Computed values

BiSr2KO5 in Immm, no. 71 was studied in Meep, on r2SCAN with the gap of HSE06, where its wire grid polariser extinction ratio (ER) at 248 nm equals 5.9 dB and its wire-grid pass-axis transmission (248 nm) equals 70 %.
alpha-Al2SrO4 was studied in HSE06, where its HSE06 lattice thermal conductivity along the most conductive direction at 300 K equals 2.76 W/m·K.
ordered Ta1.5Nb1.5Sn in R32, no. 155 was studied in r2SCAN, where its ΔEf equals -0.15 eV atom⁻¹.
Within r2SCAN, Zr5Sn3B in P63/mcm is found to have a magnetic moment of 0.00 μB per atom.
Within r2SCAN+rVV10, PbSi3Te4 in R3m, no. 160 is found to have a ΔEf of 0.14 eV atom⁻¹.
HfCs4O4 in P2_1/c, no. 14 (gap: own, wavelength: 532, thickness: 500) was studied in r2SCAN with independent particles and r2SCAN's gap, where its polarization anisotropy of the absorption onset equals 0.05 eV, its absorption coefficient at 532 nm equals 0.00 per μm, its theoretical maximum solar cell efficiency for a film 500 nm thick equals 0.1 %, its IPA optical dielectric constant equals 3.27 and its Abbe number Vd equals 26.8.
Within HSE06+D3, In2Te5 in C2/c is found to have a magnetic moment of 0.00 μB per atom.
ordered Mg0.25Cd0.25Zn0.5O (100) in Pmn2_1, no. 31 was studied in r2SCAN, where its E_surf equals 1.18 J m⁻².
As measured, NaSbO3 (R-3) has a band gap of 3.6 eV (ilmenite) and a density of 4.8 g/cm³ (powder, commercial grade, about 95% pure). Within HSE06+D3, ilmenite NaSbO3 in R-3 is found to have a calculated Eg^dir of 5.15 eV, a calculated SOC-corrected band gap of 4.96 eV, a crystal density of 5.13 g/cm^3 and an E_compound − E_competing phases of -75 meV/atom.
Ge3MoO6 in C2/c, no. 15 was studied in r2SCAN+rVV10, where its crystal density equals 4.47 g/cm^3, its E_compound − E_competing phases equals 224 meV/atom and its energy of cohesion equals 5.09 eV atom⁻¹.
Within a photodiode's simulation (drift-diffusion, with HSE06's gap and AMSET on r2SCAN's bands), kotoite (Mg3B2O6) (remark: for evenly absorbed light, since the calculation absorbs none) is found to have a PD bandwidth of 0.88 GHz and a saturation current density J_sat of 197.3 A/cm².
SrGeSe2 in Pmc2_1, no. 26 was studied in Boltzmann equation in r2SCAN+rVV10, where its off-diagonal fraction κOD/κL at 300 K (BTE, r2SCAN) equals 5.84 %, its ratio of largest to smallest principal lattice thermal conductivity at 300 K from the phonon Boltzmann equation at the r²SCAN level equals 1.92, its κ_lat along the lowest-conductivity axis (T = 300 K, BTE, r²SCAN) equals 1.57 W/m·K, its average relative linewidth ⟨Γ/ω⟩ at 300 K from the r2SCAN phonon Boltzmann equation equals 1.98 % and its BTE-calculated mean phonon thermal conductivity κph at 300 K using the r²SCAN functional equals 2.29 W/m·K.
RuRb4O5 in C2, no. 5 was studied in r2SCAN, where its incompressibility equals 28 GPa.
Within r2SCAN, Ti3SrBa2O9 in Cmm2, no. 35 is found to have a crystal density of 5.70 g/cm^3, an E_compound − E_competing phases of 6 meV/atom and an energy of cohesion of 6.45 eV atom⁻¹.
Within r2SCAN+U, V3TaO6 in R3, no. 146 is found to have a modulus of rigidity (G) of 91 GPa and a Young's modulus of elasticity of 236 GPa.
Cs2ZrO3 in Cmcm (gap: HSE06, wavelength: 589, thickness: 500) was studied in r2SCAN, where its calculated Kane energy parameter of the lowest vertical band-to-band transition equals 0.41 eV.
Within r2SCAN, β-AlNaO2 is found to have a lattice thermal conductivity along the a axis at 300 K from the Boltzmann transport equation with r2SCAN of 7.53 W/m·K, a lattice contribution to the thermal conductivity along b at 300 K (Boltzmann transport, r2SCAN meta-GGA) of 10.72 W/m·K, a c-axis phonon thermal conductivity κph at T = 300 K (Boltzmann transport equation, r²SCAN meta-GGA) of 8.70 W/m·K, a Λ at κ_cum/κL = 0.5 (r2SCAN phonon BTE, 300 K) of 57.0 nm, an average LTC at 300 K excluding isotope scattering, from r2SCAN Boltzmann transport calculations of 9.00 W/m·K and a four-phonon scattering rate of heat-carrying phonons normalized to their total rate at 300 K (Boltzmann equation, r2SCAN functional) of 7.2 %.
Within r2SCAN, Ru3ThC (110) in Pm-3m, no. 221 is found to have an E_surf of 2.25 J m⁻².
Within HSE06, GaMnCuS3 in I-42d, no. 122 is found to have a calculated band-gap energy of 2.57 eV.
Within r2SCAN, Zn2Ag10La in Fmmm, no. 69 is found to have a crystal density of 9.31 g/cm^3, an E_compound − E_competing phases of 16 meV/atom, an energy of cohesion of 2.84 eV atom⁻¹ and a DOS at EF of 0.36 per eV per atom.
HfCs2O3 in Cmcm, no. 63 was studied in r2SCAN, where its incompressibility equals 48 GPa.
Within r2SCAN, ordered Ga0.25Al0.75N in Pmn2_1, no. 31 is found to have an incompressibility of 207 GPa.
Within Boltzmann equation in the hybrid HSE06, K2S3 in Cmc2_1, no. 36 (temperature: 300) is found to have a HSE06-BTE ⟨κl⟩ at 300 K of 0.67 W/m·K, a lattice contribution to the thermal conductivity at 300 K, minimized over direction (Boltzmann equation, HSE06 hybrid functional) of 0.59 W/m·K, a max/min LTC anisotropy at 300 K (DFT-HSE06 + BTE) of 1.24, a phonon ⟨Γ/ω⟩ at 300 K (HSE06, BTE) of 6.68 % and an off-diagonal fraction κOD/κL at 300 K from phonon Boltzmann transport at the HSE06 level of 27.84 %.
Experimentally, PtS2 (P-3m1) has a density of 7.66 g/cm³ (hexagonal, powder). Within HSE06+D3, PtS2 in P-3m1, no. 164 is found to have a calculated Eg^dir of 1.42 eV, a crystal density of 8.42 g/cm^3 and an E_compound − E_competing phases of -47 meV/atom.
SnBa2Se3F2 in Pnma, no. 62 was studied in HSE06, where its calculated Eg^dir equals 2.77 eV.
RuSi2 in Cmce, no. 64 was studied in MPB, on r2SCAN with the gap of HSE06 (remark: the shortest wavelength that was tried), where its minimum wavelength for anomalous GVD in a waveguide equals 1229 nm.
When ZnCu2SiS4 (wurtz-stannite, Pmn21) is measured, the band gap is 2.97 eV (300 K, indirect). Within HSE06, wurtz-kesterite ZnCu2SiS4 is found to have a calculated band-gap energy of 3.06 eV.
Within Boltzmann equation in PBEsol, BaBAsO5 in P3121 (temperature: 300) is found to have a directionally averaged lattice thermal conductivity κl at 300 K from the phonon BTE with PBEsol force constants of 1.38 W/m·K, a smallest eigenvalue of κ_lat (PBEsol, phonon BTE, T = 300 K) of 0.78 W/m·K, a lattice thermal conductivity anisotropy κ_max/κ_min at 300 K (PBEsol, BTE) of 3.32, an average fractional linewidth Γ/ω at T = 300 K from the phonon BTE with PBEsol force constants of 5.40 % and a relative contribution of phonon coherences to the lattice thermal conductivity at 300 K (BTE, PBEsol) of 36.69 %.
Co4CuSe8 in F-43m, no. 216 was studied in r2SCAN, with independent particles, where its imaginary refractive index k of the film at 248 nm equals 1.40 and its 248 nm refractive index (RI) of the film equals 1.61.
Ba2MgCd6 in P-3m1 was studied in r2SCAN, where its root-mean-square Fermi speed ⟨v_F²⟩^(1/2) equals 5.44 10⁵ m/s, its intraband plasma frequency for a-axis polarisation equals 4.37 eV, its b-axis plasma energy ħω_p equals 4.37 eV and its c-axis plasma frequency equals 3.93 eV.
Within r2SCAN, Zr5GaSb3 in P63/mcm is found to have a crystal density of 7.78 g/cm^3, an E_compound − E_competing phases of -58 meV/atom, an energy of cohesion of 5.20 eV atom⁻¹ and a DOS at EF of 0.38 per eV per atom.
AlIn2Cu3Se6 in C2, no. 5 was studied in HSE06, where its calculated Eg^dir equals 1.24 eV, its crystal density equals 5.34 g/cm^3 and its E_compound − E_competing phases equals 4 meV/atom.